DFT results

Calculations on P-3m1 MgI2(0001) with a P21/m MoTe2(001) overlayer with r²SCAN+rVV10 (remark: this method failed a lab check: work of separation) yield a work of separation (WoS) of 0.219 J m-2.

With r²SCAN+rVV10 with HSE06 band edges, we obtain for P63mc ZnO(10-10) on Pmn21 Cu2CdSiS4(110) a VBO (ZnO − Cu2CdSiS4) of -1.32 eV and a CBO (ZnO − Cu2CdSiS4) of -1.16 eV.

With r²SCAN+rVV10, we obtain for Fd-3m TiW(110) [bcc (110)] with a Fd-3m SrPd2(110) overlayer a work of separation (WoS) of 3.41 J m-2, a d_min (film–substrate) of 2.38 angstrom and a work function of SrPd2 minus that of TiW of -0.779 eV.

With r2SCAN, we obtain for orthorhombic Ti5SnN2 (Cmmm) an energy relative to competing phases of 47 meV/atom and a Fermi-level density of states of 0.58 per eV per atom.

Calculations on P42/mnm MnF2(100) with a P63/mmc Ru(10-11) overlayer with r²SCAN+rVV10 yield a d_min (film–substrate) of 2.15 angstrom and an interface dipole potential of -0.699 eV.

With r²SCAN+rVV10 with HSE06 band edges, we obtain for Pm-3m TmMg(100) on Pmc21 AlGaN2(100) [wurtzite (11-20)] (remark: this method failed a lab check: a barrier's change between two metals on one substrate; 4f levels left out) an n-type barrier height of 2.11 eV and a p-type barrier height of 2.28 eV.

Calculations on BaMg deposited on amorphous HfSiO4 with r2SCAN (remark: a learned potential made the glass) yield a Φ_m of the separated electrode of 2.35 eV.

Calculations on the F-43m AlSb(111)B/Pnma SrCaSi(100) interface, fit 2 with r²SCAN+rVV10 with HSE06 band edges yield a VBO (AlSb − SrCaSi) of -0.414 eV and a CBO (AlSb − SrCaSi) of 0.299 eV.

With PBEsol, we obtain for monoclinic Ca2PbHfO6 (P21/c) a modulus of elasticity in shear of 73 GPa and an elastic modulus (E) of 189 GPa.

Calculations on R-3m KYS2(10-14) on R-3m RbErS2(10-14) with r²SCAN+rVV10 yield a work of separation (WoS) of 1.06 J m-2, a d_min (film–substrate) of 2.75 angstrom and an interface dipole potential of 0.184 eV.

With r²SCAN+rVV10 with HSE06 band edges, we obtain for Cmcm DyCl3(001) on Cmcm Sr3Sn2O7(100) (remark: 4f levels left out) a VBO (DyCl3 − Sr3Sn2O7) of -3.19 eV and a CBO (DyCl3 − Sr3Sn2O7) of -2.53 eV.

Calculations on the Fm-3m CaF2(110)/Pm-3m SrTiO3(100) interface, fit 4 with r²SCAN+rVV10 with HSE06 band edges yield a VBO (CaF2 − SrTiO3) of -3.15 eV and a CBO (CaF2 − SrTiO3) of 3.00 eV.

With r2SCAN, we obtain for monoclinic Zn20O19 (Pm) a density ρ of 5.81 g/cm3, an energy relative to competing phases of 18 meV/atom and an E_coh of 3.72 eV atom⁻¹.

With r²SCAN+rVV10 with HSE06 band edges, we obtain for the Fd-3m ZnAl2O4(110)/F-43m CdTe(110) interface a VBO (ZnAl2O4 − CdTe) of -2.45 eV and a CBO (ZnAl2O4 − CdTe) of 2.30 eV.

Calculations on Fd-3m Ge(110) with a P31c Ge3N4(10-10) overlayer with r²SCAN+rVV10 yield a work of separation (WoS) of 2.54 J m-2, a d_min (film–substrate) of 1.84 angstrom and an interface dipole potential of 0.211 eV.

Calculations on Pm-3m KMgF3(100) on I-4 ZnIn2Se4(001), fit 2 with r²SCAN+rVV10 yield a work of separation (WoS) of 0.649 J m-2, a d_min (film–substrate) of 2.31 angstrom and an interface dipole potential of -1.31 eV.